DFT results

formula	symmetry	method	remark	energy relative to the Ibam phase [meV atom⁻¹]
SiSe2	P-3m1	PBEsol+D3	-	-1.49
SiS2	Pa-3	LDA	doubtful: it includes the strain energy of another functional's geometry	327.9
BeCl2	P-3m1	PBE+D3(BJ)	-	224.1
ilmenite-type ZnSiO3	-	r2SCAN	doubtful: it includes the strain energy of another functional's geometry	70.07